Computed values

α-cristobalite SiO<sub>2</sub>(101) at a hydroxyl coverage of 4.9 nm⁻² (one OH per silanol Si), reaction O-AlMe2* + OH → O-AlMe(OH)* + Me (ligand's substitution by a radical; following O-H* + AlMe3 → O-AlMe2* + CH4; the grafted Al is bonded to one O and one OH of the surface), lateral cell size 1.63 nm² / r2SCAN+rVV10 / TS bond length of the new Al-O bond 1.74 Å / TS bond length of the scissile Al-C bond 2.37 Å